Crystal	Case	Functional	Remark	Change in s-orbital occupation in the atomic sphere relative to the same atom in the defect-free structure
low-density non-crystalline InGaZnO₄ (mass density 5.24 g/cm³)	Zn atom (with a share of the trapped electrons; neighbours O at 1.90, 1.93, 1.97 and 2.24 Å; nearest metal Ga at 3.19 Å; 2.46 Å from the defect) at an O vacancy (charge 0; the missing O was bonded to 2 In and 2 Zn; nearest metals In at 1.8 Å, In at 2.2 Å, Zn at 2.5 Å and Zn at 2.6 Å)	r2SCAN meta-GGA	a learned potential made the glass	0.05